DFT results

When the second transition state in the aqueous cleavage of the Si-As bond of SiH2(OH)-AsH2 (a cluster model of arsenic-doped silicon) by F⁻ with NH4⁺ (3 further explicit waters, etchant at 1 mol/L, its parts already together, associative path; at this point: Si-As breaks) is calculated with B3LYP-D4/C-PCM, the Si–As distance to the leaving group is 3.111 Å and the unsigned wavenumber of the imaginary mode is 60 1/cm. We ran B3LYP-D4/C-PCM on the second transition state in the aqueous oxidation of the Si-As bond of SiF3-AsH2 (a cluster model of arsenic-doped silicon) by HO2⁻ (3 further explicit waters, etchant at 1 mol/L, multistep oxidation; at this point: As-O forms, Si-As breaks, O-O breaks and H transfer) and found that its Si–As distance to the leaving group is 2.544 Å and its unsigned wavenumber of the imaginary mode is 421 1/cm.